* KVOF<sub>4</sub> [P2<sub>1</sub>/c]: DFT-r2SCAN mean phonon frequency (K) 109 cm-1, mean phonon frequency (V) 393 cm-1, mean phonon frequency (O) 440 cm-1, mean phonon frequency (F) 304 cm-1
* FeTiO<sub>3</sub> [Cc]: r²SCAN+U mean phonon frequency (Fe) 200 cm-1, mean phonon frequency (Ti) 310 cm-1, mean phonon frequency (O) 424 cm-1
* Sr<sub>2</sub>YMnS<sub>5</sub> [Cmc2<sub>1</sub>]: DFT-r2SCAN mean phonon frequency (Sr) 105 cm-1, mean phonon frequency (Y) 144 cm-1, mean phonon frequency (Mn) 193 cm-1, mean phonon frequency (S) 206 cm-1
* double perovskite La<sub>2</sub>MgGeO<sub>6</sub>: DFT-r2SCAN mean phonon frequency (La) 130 cm-1, mean phonon frequency (Mg) 366 cm-1, mean phonon frequency (Ge) 291 cm-1, mean phonon frequency (O) 416 cm-1
* AuSbO<sub>3</sub> [C2/m]: DFT-r2SCAN mean phonon frequency (Au) 94 cm-1, mean phonon frequency (Sb) 232 cm-1, mean phonon frequency (O) 476 cm-1
* Ca<sub>3</sub>TeO<sub>6</sub> [P2<sub>1</sub>/c]: DFT-r2SCAN mean phonon frequency (Ca) 224 cm-1, mean phonon frequency (Te) 263 cm-1, mean phonon frequency (O) 426 cm-1
* Ba3ErRu2O9 [P63/mmc]: DFT-r2SCAN mean phonon frequency (Ba) 92 cm-1, mean phonon frequency (Er) 151 cm-1, mean phonon frequency (Ru) 268 cm-1, mean phonon frequency (O) 385 cm-1
* CsGdZnTe3 [Cmcm]: r²SCAN+rVV10 mean phonon frequency (Cs) 54 cm-1, mean phonon frequency (Gd) 95 cm-1, mean phonon frequency (Zn) 125 cm-1, mean phonon frequency (Te) 98 cm-1
* SrAl<sub>4</sub>O<sub>7</sub> [Pmn2<sub>1</sub>]: DFT-r2SCAN mean phonon frequency (Sr) 93 cm-1, mean phonon frequency (Al) 486 cm-1, mean phonon frequency (O) 489 cm-1
* Ag<sub>5</sub>AuF<sub>8</sub> [I-4]: DFT-r2SCAN mean phonon frequency (Ag) 78 cm-1, mean phonon frequency (Au) 133 cm-1, mean phonon frequency (F) 242 cm-1
* BaNi<sub>2</sub>P<sub>4</sub> [Immm]: DFT-r2SCAN mean phonon frequency (Ba) 88 cm-1, mean phonon frequency (Ni) 194 cm-1, mean phonon frequency (P) 301 cm-1
* B2S3 [P21/c]: r²SCAN+rVV10 mean phonon frequency (B) 647 cm-1, mean phonon frequency (S) 280 cm-1
* LaYTe<sub>3</sub> [Cmcm]: r²SCAN+rVV10 mean phonon frequency (La) 94 cm-1, mean phonon frequency (Y) 133 cm-1, mean phonon frequency (Te) 96 cm-1
* CrB-type VB [Cmcm]: DFT-r2SCAN mean phonon frequency (V) 320 cm-1, mean phonon frequency (B) 636 cm-1
* stannite Cu<sub>2</sub>HgSnS<sub>4</sub>: DFT-r2SCAN mean phonon frequency (Cu) 109 cm-1, mean phonon frequency (Hg) 57 cm-1, mean phonon frequency (Sn) 139 cm-1, mean phonon frequency (S) 253 cm-1
* EuFe2P2 [I4/mmm]: DFT-r2SCAN mean phonon frequency 217 cm-1, Debye temperature of the mean phonon frequency 415 K, widest phonon gap 6 cm-1, zero point energy 40.3 meV/atom, isochoric specific heat at 298 K 0.344 J/(g K)
* Ba<sub>3</sub>V<sub>2</sub>S<sub>7</sub> [P6<sub>3</sub>]: r²SCAN+rVV10 mean phonon frequency (Ba) 84 cm-1, mean phonon frequency (V) 260 cm-1, mean phonon frequency (S) 219 cm-1
* Li4Y3BiSe8 [R-3m]: DFT-r2SCAN mean phonon frequency (Li) 173 cm-1, mean phonon frequency (Y) 139 cm-1, mean phonon frequency (Bi) 78 cm-1, mean phonon frequency (Se) 128 cm-1
* CaNb<sub>2</sub>O<sub>3</sub>(PO<sub>4</sub>)<sub>2</sub> [C2/c]: DFT-r2SCAN mean phonon frequency (Ca) 209 cm-1, mean phonon frequency (Nb) 257 cm-1, mean phonon frequency (P) 643 cm-1, mean phonon frequency (O) 482 cm-1
* TlAlS2 [C2/c]: r²SCAN+rVV10 mean phonon frequency (Tl) 39 cm-1, mean phonon frequency (Al) 333 cm-1, mean phonon frequency (S) 231 cm-1
* CuHg2AlTe4 [Pmn21]: r²SCAN+rVV10 mean phonon frequency (Cu) 121 cm-1, mean phonon frequency (Hg) 60 cm-1, mean phonon frequency (Al) 275 cm-1, mean phonon frequency (Te) 112 cm-1
* NaI [Fm-3m]: r²SCAN+rVV10 mean phonon frequency (Na) 130 cm-1, mean phonon frequency (I) 63 cm-1
* PdPtS<sub>2</sub> [Pmna]: DFT-r2SCAN mean phonon frequency (Pd) 156 cm-1, mean phonon frequency (Pt) 123 cm-1, mean phonon frequency (S) 345 cm-1
* Ca2GaSbO6 [P21/c]: DFT-r2SCAN mean phonon frequency (Ca) 221 cm-1, mean phonon frequency (Ga) 225 cm-1, mean phonon frequency (Sb) 250 cm-1, mean phonon frequency (O) 431 cm-1
* PbErCuSe<sub>3</sub> [Pnma]: DFT-r2SCAN mean phonon frequency (Pb) 46 cm-1, mean phonon frequency (Er) 98 cm-1, mean phonon frequency (Cu) 113 cm-1, mean phonon frequency (Se) 135 cm-1
* GaRhSe<sub>3</sub> [Pnma]: r²SCAN+rVV10 mean phonon frequency (Ga) 180 cm-1, mean phonon frequency (Rh) 192 cm-1, mean phonon frequency (Se) 169 cm-1
* FeVMoO<sub>7</sub> [P-1]: r²SCAN+U mean phonon frequency (Fe) 237 cm-1, mean phonon frequency (V) 417 cm-1, mean phonon frequency (Mo) 292 cm-1, mean phonon frequency (O) 429 cm-1
* NbRhSi [Pnma]: DFT-r2SCAN mean phonon frequency 242 cm-1, Debye temperature of the mean phonon frequency 464 K, widest phonon gap 116 cm-1, zero point energy 45.0 meV/atom, isochoric specific heat at 298 K 0.294 J/(g K)
* MgPd<sub>2</sub> [Pnma]: DFT-r2SCAN mean phonon frequency (Mg) 251 cm-1, mean phonon frequency (Pd) 124 cm-1
* TlGdSe<sub>2</sub> [R-3m]: r²SCAN+rVV10 mean phonon frequency (Tl) 44 cm-1, mean phonon frequency (Gd) 103 cm-1, mean phonon frequency (Se) 126 cm-1
* Gd<sub>3</sub>CuSnS<sub>7</sub> [P6<sub>3</sub>]: DFT-r2SCAN mean phonon frequency (Gd) 97 cm-1, mean phonon frequency (Cu) 139 cm-1, mean phonon frequency (Sn) 149 cm-1, mean phonon frequency (S) 241 cm-1
* BaAg<sub>2</sub>O<sub>2</sub> [I4<sub>1</sub>/amd]: DFT-r2SCAN mean phonon frequency (Ag) 107 cm-1, mean phonon frequency (Ba) 90 cm-1, mean phonon frequency (O) 334 cm-1